Formula & Symmetry & Case & Method & Remark & Result \\
\hline
As$_{2}$CuO$_{2}$Y$_{2}$Zn & P$\bar{4}$m2 & neutral arsenic vacancy (VAs), 32-site supercell & DFT (r2SCAN) & - & density of states within about 0.4 eV of the Fermi level 0.202 states/eV per atom \\
rock-salt CTi & Fm$\bar{3}$m & lanthanum incorporated on the titanium sublattice (LaTi), 1 in every 16 substituted & DFT (r2SCAN) & - & density of states within about 0.4 eV of the Fermi level 0.179 states/eV per atom \\
AlB$_{2}$ & P$\bar{3}$m1 & - & DFT-PBEsol & - & density of states within about 0.4 eV of the Fermi level 0.122 states/eV per atom \\
Mo$_{8}$Ta$_{3}$ & C2/m & tungsten incorporated on the tantalum sublattice (WTa) (site 2 of 2), 1 in every 9 substituted & rev-vdW-DF2 & - & density of states within about 0.4 eV of the Fermi level 0.502 states/eV per atom \\
CGe$_{14}$Sn & P3m1 & neutral germanium vacancy (VGe) (site 13 of 14), 48-site supercell & hybrid DFT (HSE06) & - & density of states within about 0.4 eV of the Fermi level 0.170 states/eV per atom \\
linzhiite (FeSi$_{2}$) & - & indium incorporated on the silicon sublattice (InSi), 1 in every 16 substituted & hybrid DFT (HSE06) & - & density of states within about 0.4 eV of the Fermi level 0.082 states/eV per atom \\
La3Ru2Sn7 & P2/m & neutral La interstitial, 24-atom cell & DFT (r2SCAN) & - & density of states within about 0.4 eV of the Fermi level 0.518 states/eV per atom \\
S$_{3}$Se$_{2}$TeZr$_{3}$ & P3m1 & scandium incorporated on the zirconium sublattice (ScZr) (next to 6 S), 1 in every 12 substituted & DFT (LDA) & - & density of states within about 0.4 eV of the Fermi level 0.215 states/eV per atom \\
O$_{6}$Sr$_{2}$TaTi & Fm$\bar{3}$m & - & hybrid DFT (HSE06) & - & density of states within about 0.4 eV of the Fermi level 0.172 states/eV per atom \\
BaCu$_{2}$Ge & C2/m & - & PBEsol+D3(BJ) & - & density of states within about 0.4 eV of the Fermi level 0.438 states/eV per atom \\
Pd8Si2S & P-1 & neutral Pd vacancy (13-fold site), 33-atom cell & DFT (r2SCAN) & - & density of states within about 0.4 eV of the Fermi level 0.386 states/eV per atom \\
HfPd$_{3}$ & Pm$\bar{3}$m & - & DFT (r2SCAN) & doubtful & density of states within about 0.4 eV of the Fermi level 0.478 states/eV per atom \\
IrSn$_{2}$ & Fm$\bar{3}$m & lithium incorporated on the tin sublattice (LiSn), 1 in every 16 substituted & rev-vdW-DF2 & - & density of states within about 0.4 eV of the Fermi level 0.497 states/eV per atom \\
LaN$_{3}$TaZr & P2$_{1}$/m & neutral lanthanum vacancy (VLa), 24-site supercell & hybrid DFT (HSE06) & - & density of states within about 0.4 eV of the Fermi level 0.250 states/eV per atom \\
AuNi$_{3}$PtSc & R3m & - & DFT-PBEsol & - & density of states within about 0.4 eV of the Fermi level 0.989 states/eV per atom; shear modulus (Hill average) 85.26 GPa; Young's modulus (Hill average) 222.8 GPa; highest zone-centre vibration of the computed cell 350.9 cm⁻¹; Poisson's ratio (Hill average) 0.307; longitudinal speed of sound in a polycrystal 4.973 km/s \\
L12 Fe$_{3}$Ge & - & rhenium incorporated on the iron sublattice (ReFe), with 4.17% rhenium & DFT (r2SCAN) & - & density of states within about 0.4 eV of the Fermi level 0.472 states/eV per atom; spin polarisation near the Fermi level -11.42 %; net spin moment of the cell 59.88 μB; largest spin moment on one atom 2.800 μB \\